Simulation summary

compound & space group & case & method & theoretical band gap E$_{g}$ [eV] \\
\hline
tetragonal Zr$_{2}$PdAl(110) surface & P4/mmm & thickness t = 10.6 Å & HSE06 & 0.00 \\
tetragonal YHfSb(100) surface & P4/nmm & thickness t = 8.5 Å & r2SCAN+rVV10 & 0.00 \\
tetragonal ZrGa$_{2}$Al & I$\bar{4}$m2 & - & r2SCAN & 0.00 \\
monoclinic Pb$_{3}$Cd$_{2}$S$_{5}$ & C2/m & - & MS-PBEl & 1.04 \\
SrPd2In & P63/mmc & (10-10) surface, 7.9 Å film & GAM & 0.00 \\
BaPt2Zn4 & P42/mnm & (100) surface, 7.9 Å film & HSE06 & 0.00 \\
tetragonal Al$_{2}$CO(110) surface & I$\bar{4}$2d & thickness t = 7.8 Å & HSE06 & 1.98 \\
Ag2SiSeTe2 & Cmc21 & - & HISS & 1.50 \\